First-principles data

Task: estimate the SCAN+rVV10 result for a magnesium substitutional on silver (MgAg) in AgCdLaP2 (space group P3m1, no. 156) (on 1 of 9 sublattice sites) (remark: doubtful: it includes the strain energy of another functional's geometry).
Answer: substitution energy -0.60 eV

Q: What does r2SCAN give for a lithium substitutional on zinc (LiZn) in B2 YbZn (space group Pm-3m, no. 221) (on 1 of 16 sublattice sites)?
A: The substitution energy is 0.76 eV.

Task: estimate the PBEsol result for a silicon substitutional on germanium (SiGe) in Ag2GeMgS4 (space group Pmn21, no. 31) (on 1 of 4 sublattice sites).
Answer: substitution energy -0.97 eV

Q: What does r2SCAN give for P substituting for As in CaNi2SiAs (space group I4mm) (1 in 5)?
A: The substitution energy is -0.49 eV.